DFT results

| crystal | symmetry | method | calculated band gap [eV] |
|---|---|---|---|
| Mg$_{2}$S$_{2}$Cl$_{3}$ | #5 | HSE | 3.11 |
| Ag$_{3}$ZnO$_{4}$ | #166 | r2SCAN+rVV10 | 0.12 |
| Sn$_{2}$NbO$_{4}$ | #84 | HSE | 1.74 |
| RhInSn$_{2}$ | #64 | r²SCAN | 0.00 |
| CaAl$_{2}$SiN$_{4}$ | #152 | r²SCAN | 3.66 |
| SiS$_{2}$ (silicon disulfide) | #137 | HSE06+D3 | 2.51 |
| Rb$_{8}$BaLa$_{6}$HfO$_{16}$ | #12 | HSE | 4.37 |
| Ba$_{31}$CaTi$_{7}$SiN$_{32}$ | #1 | r2SCANh | 1.93 |
| Ba$_{2}$WO$_{2}$N$_{2}$ | #12 | HSE | 3.67 |
| GeSiS$_{4}$ | #82 | HSE | 3.64 |
| Mn15O16 | Pmm2 | r2SCAN+U | 0.00 |
| BaLa$_{3}$S$_{4}$ | #194 | HSE | 0.00 |
| LiCuTe | #216 | DD-r2SCANH with spin-orbit coupling | 2.20 |
| Hf$_{31}$RuO$_{64}$ | #111 | HSE | 3.54 |
| La12W4O25Cl10 | P1 | HSE | 3.80 |
| Ag$_{23}$CdTcSb$_{7}$O$_{32}$ | #5 | r2SCANh | 0.64 |